DFT results

When an O atom (bonded to 1 In, 1 Ga and 1 Zn; 2.80 Å from the defect) at an O vacancy holding two H (charge 0; as two H on metals; the missing O was bonded to 3 In; nearest metals In at 2.1 Å, In at 2.2 Å, In at 2.2 Å, In at 3.0 Å and In at 3.4 Å) in amorphous In-Ga-Zn-O (In:Ga:Zn = 4:1:1) is calculated with DFT (r2SCAN) (remark: such values missed their lab check; a learned potential made the glass), the ¹⁷O QCC (C_Q) is 4.45 MHz and the EFG asymmetry parameter η is 0.49.

When the vapor-phase conversion of Ni(PF3)3 into Ni(C2H5)I(PF3)3 via CH3CH2I oxidative addition is calculated with PBE0-D3(BJ)//ωB97X-D3(BJ) (remark: the same calculation in ωB97M-V missed its lab check on activation energies; backside and radical paths weren't searched), the ΔH‡(298 K) relative to separated reactants on the singlet surface is 47.3 kJ/mol.

We ran DFT (r2SCAN) on N replacing O neighboring N replacing O in monoclinic hafnium(IV) oxide (on the O site with 3 Hf neighbours at a mean 2.08 Å and the O site with 3 Hf neighbours at a mean 2.08 Å, net spin 1 μB at charge +3 and 2 μB at charge +2, in a metastable form at charge +2) (remark: it has rearranged away from the named sites) and found that its generalised configuration coordinate offset ΔQ between the +3 and +2 charge states is 2.81 amu^½ Å and its largest atom displacement on changing charge state, +3/+2 is 0.33 Å.

When a Zn atom (neighbours O at 1.95, 1.96 and 1.97 Å; H at 1.70 Å; nearest metal Ga at 2.96 Å; 1.7 Å from the defect) at interstitial H (charge -1; as H on metal; nearest metals Zn at 1.7 Å, Ga at 1.7 Å, Ga at 2.6 Å, Ga at 2.6 Å and Ga at 3.3 Å) in gallium zinc oxide (amorphous, 5 Ga per 1 Zn) is calculated with LAK on r2SCAN geometries (remark: such values missed their lab check; a learned potential made the glass; usually not the lowest form at this charge), the C_Q (e²qQ/h) of ⁶⁷Zn is 26.0 MHz and the EFG asymmetry parameter η is 0.37.

When gaseous Ta2(OiPr)8(OMe)2 in the saturated vapor over solid Ta2(OiPr)8(OMe)2 (molecular crystal, space group P-1, 1 formula unit per primitive cell) is calculated with rev-vdW-DF2 (remark: this method missed its lab check on differences between like compounds; melting and decomposition are ignored; this method overstates metal-organics' vapor pressures, on average over tenfold; a very soft mode may overstate the entropy and pressure; this functional's sublimation energies depend on the pseudopotentials), the mole fraction at the temperature giving a vapor pressure of 1 Torr is 0.011.

When OH⁻-induced rupture of the Si-O linkage in the Si(OSiH3)(OH)2-OH cluster (a model of SiO2) in aqueous solution (3 further explicit waters, etchant at 1 mol/L, associative path) is calculated with B3LYP-D4/C-PCM (remark: this method missed its lab check), the Gibbs energy change at 25 °C on going from the structure at the foot of the ωB97M-V barrier to the one at its top is 69.2 kJ/mol.

We ran DFT (r2SCAN) on nitrogen trapped by the ruthenium vacancy in tetragonal ruthenia (P42/mnm) (N next to 1 O, one O atom moved from its own site to a site of Ru) (remark: run without spin, though r2SCAN would give the crystal moments) and found that its shortest N-O interatomic distance is 1.18 Å and its N offset from the closest perfect-lattice O position (a vacancy) is 0.10 Å.

When an unsupported (101) nanosheet comprising 8 cationic layers of orthorhombic Pca21-ZrO2 (polar axis c, with 1 HF taken up on each face per 37 Å² cell) is calculated with one-shot HSE06 on r2SCAN+rVV10 orbitals and geometries (remark: not checked against measurements; the bare film is only metastable; it may have no barrier to the lower form; sensitive to the arrangement of H; only metastable), the ionisation energy minus that of the adsorbate-free film (taken from the bulk valence band edge, mean of both sides) is 0.93 eV.

When interstitial C in IrO2 (P42/mnm) (most stable site, C takes a site of O and pushes that atom out, C next to 1 O, host O displaced off the lattice sites) is calculated with DFT (r2SCAN), the lowest of the three local vibrational mode energies of C (host atoms fixed) is 62 meV, the ħω_2 of C in the frozen host (ω_1 ≤ ω_2 ≤ ω_3) is 98 meV and the highest vibrational mode energy ħω of C (host atoms fixed) is 147 meV.

We ran RPBE//r2SCAN+rVV10 on the removal of one surface atom as Zr(g) on initially bare ZrN(100) after substitution of 1.2 N per nm², each by 2 O (0.84 nm² cell) (remark: not checked against measurements; an upper bound) and found that its lowest removal energy found among the sites, with any ligands supplied by the surface is 7.57 eV.

We ran DFT (r2SCAN) on an O atom (bonded to 3 In; to 4 In without the defect; 3.01 Å from the defect) at interstitial H (charge -1; as a hydroxyl; nearest metals In at 2.5 Å, Ga at 2.7 Å, In at 2.8 Å, In at 2.8 Å and Ga at 2.9 Å) in indium gallium oxide (amorphous, 2 In per 1 Ga) (remark: such values missed their lab check; a learned potential made the glass; it may ionize in a larger cell; metals trap two of the electrons, and in HSE06 such forms are almost never as stable as charge +1; includes a lasting rearrangement of the glass) and found that its ¹⁷O QCC (C_Q) is 5.19 MHz and its EFG asymmetry parameter η is 0.66.

We ran ωB97X-D3(BJ) on the homogeneous gas-phase protolytic reaction between GeCl3OCH3 and CH3OH producing GeCl2(OCH3)2 and HCl and found that its reaction entropy change ΔS at 298 K and a pressure of 1 bar is -27.1 J/(mol K) and its zero-point energy difference (products minus reactants) is -9.2 kJ/mol.